First-principles data

| Crystal | Space group | System | Functional | Remark | Result |
|---|---|---|---|---|---|
| orthorhombic VSc2AsO8 | Amm2 | +2.25% isotropic strain within the (001) plane | r2SCAN | - | average volume per atom 13.2 A^3/atom |
| Sr3In2O5Te | P4/mmm | - | r2SCAN | - | compression modulus 86 GPa |
| Ti4CrMoCo2 | P4/mmm | - | vdW-DF-C09 | - | near-Fermi-level density of states (DOS, window half-width ≈ 0.2 eV) 1.028 states/eV per atom; DOS spin polarization near EF -10.47 %; largest local spin magnetic moment μ_spin 1.322 μB |
| orthorhombic GaInPSb | P2221 | - | PBEsol | - | ΔEf -0.12 eV/atom |
| monoclinic Sn2ZnCdK4 | C2/m | C2/m-ordered, unlike-pair fraction 100% | HSE06 | - | theoretical band gap 0.46 eV |
| rhombohedral Bi2SrS4 | R3m | R3m-ordered, unlike-pair fraction 10% | r2SCAN+D3(BJ) | - | average volume per atom 25.9 A^3/atom |
| Cd4AsSe2I | Fmm2 | - | r2SCAN | - | average volume per atom 31.2 A^3/atom |
| tetragonal TiZrHf6N2 | I4/mmm | - | HSE06 | - | near-Fermi-level density of states (DOS, window half-width ≈ 0.4 eV) 0.722 states/eV per atom |
| monoclinic OsKOCl4 | C2/m | -0.8% uniaxial strain parallel to [010] | r2SCAN+D3(BJ) | - | near-Fermi-level density of states (DOS, window half-width ≈ 0.2 eV) 0.545 states/eV per atom; DOS spin polarization near EF -70.32 %; strain energy 1.099 meV atom⁻¹; σ (uniaxial, tension positive) -2.002 GPa |
| triclinic Cu4TeSeS6 | P1 | - | PBEsol | doubtful: it relaxed to a cell whose proportions differ from the given one's by over 8% | electron band mass 0.61 m₀ |
| MnMo5 | Cmmm | - | HSE06 | not the ground state | theoretical band gap 0.00 eV |
| orthorhombic Pt6CoW | Fmmm | - | EAM (force field) | - | compression modulus 257 GPa |
| C49-TiSi2 | - | - | PBEsol | - | near-Fermi-level density of states (DOS, window half-width ≈ 0.2 eV) 0.264 states/eV per atom |
| monoclinic CdI3 | C2 | +1.6% isotropic strain within the (100) plane | PET-MAD-S 1.6 (machine-learned potential) | - | strain energy 0.919 meV atom⁻¹; average in-plane normal stress (+ tensile, − compressive) 0.197 GPa |
| HfZrC2 | P-6m2 | - | revTPSS | doubtful: it includes the strain energy of another functional's geometry | total-energy difference E − E(ordered P63/mmc) 5.926 meV atom⁻¹ |
| SrEuHg4Sn4 | P4mm | - | PBEsol | - | total magnetic moment per atom 0.70 μB per atom |
| monoclinic AlCdAgTe3 | Cm | +0.8% isotropic strain within the (001) plane | GW (G0W0@HSE06) | - | theoretical band gap 1.60 eV |
| cubic FeHfSr2O6 | Fm-3m | - | LDA | doubtful: it includes the strain energy of another functional's geometry | ΔEf -3.19 eV/atom |
| C18H12P4 | P-1 | at 2 GPa | rVV10 | - | average volume per atom 10.9 A^3/atom |
| trigonal Sn2BiAuCu | P3m1 | - | HSE06 | - | near-Fermi-level density of states (DOS, window half-width ≈ 0.2 eV) 0.382 states/eV per atom |
| hexagonal GaAs | P63/mmc | in the AlAs lattice | LDA (VWN) | - | near-Fermi-level density of states (DOS, window half-width ≈ 0.2 eV) 0.393 states/eV per atom; Fermi-surface average of vF 8.548 10⁵ m/s |
| Ni3N | P6322 | -3% uniaxial strain along [11-20] | PET-MAD-S 1.6 (machine-learned potential) | - | average volume per atom 9.5 A^3/atom |
| InAlSe2 | C2/c | - | r2SCAN | - | hole effective mass (harmonic mean over directions) 0.476 m₀ |
| trigonal Ti3STe5 | P3m1 | - | rev-vdW-DF2 | - | ΔEf -0.84 eV/atom |